Calculated properties

crystal & symmetry & case & functional & remark & result \\
\hline
Ni9ZnSb2 & P4/mmm & Sn substituting for Zn, 1 in 4 & PBEsol & - & substitution energy -0.3 eV \\
EuIrAl₄Si₂ & P4/mmm, no. 123 & Sr dopant on a Eu site, sublattice concentration 1/4 & r2SCAN & - & density of states within about 0.4 eV of the Fermi level 0.396 states/eV per atom; spin polarisation near the Fermi level 42.78 %; net spin moment of the cell 20.45 μB; largest spin moment on one atom 6.828 μB \\
MgCdSe2 & P3m1 & neutral Se vacancy (site 6 of 6), 48-atom cell & B3PW91 & - & calculated widest gap near the Fermi level 1.658 eV; calculated gap between filled and empty levels 1.658 eV \\
La₂AuIn₈ & P4/mmm, no. 123 & Sr dopant on a La site, sublattice concentration 1/8 & HISS & - & density of states within about 0.4 eV of the Fermi level 0.344 states/eV per atom \\
LaF₂I & R3̄m, no. 166 & neutral F monovacancy (6-fold site), periodic cell with 32 atoms & PBE0-1/3 & doubtful & calculated widest gap near the Fermi level 2.767 eV \\
LuScCF₂ & C2/m, no. 12 & - & HSE06 & - & elastic Debye temperature 410.8 K \\
MgPt₂Ga & P6₃/mmc, no. 194 & neutral Pt monovacancy, periodic cell with 32 atoms & r2SCAN & - & density of states within about 0.4 eV of the Fermi level 0.354 states/eV per atom \\
PdPtGe & I-4m2 & (100) surface, 7.9 Å film & r2SCAN & - & density of states within about 0.2 eV of the Fermi level 0.595 states/eV per atom \\
BaNb₂O₆(100) & Pbam, no. 55 & 9.1 Å thick film & r2SCAN & - & electron affinity 3.4 eV \\
MoReS3Te & Pm & Bi substituting for Mo (3-fold site), 1 in 4 & HSE06 & - & density of states within about 0.4 eV of the Fermi level 0.268 states/eV per atom \\
perovskite LaNiO₃ & R3̄c, no. 167 & Cr dopant on a Ni site, sublattice concentration 1/8 & HISS & - & density of states within about 0.4 eV of the Fermi level 0.046 states/eV per atom; spin polarisation near the Fermi level 100 %; net spin moment of the cell 10 μB; largest spin moment on one atom 2.579 μB \\
CaMg4Ag2 & P42/mnm & - & PET-OMAD-S (machine-learned potential) & - & volume 22 Å³ per atom \\